At the PBE0-D3(BJ)//ωB97X-D3(BJ) level, the gas-phase dissociative ionization e⁻ + ZnEt2(thf) → ZnEt2 + THF⁺ + 2 e⁻ (thf: tetrahydrofuran) (remark: not checked against measurements) shows a minimum energy thermochemically required for the reaction at 0 K of 9.35 eV.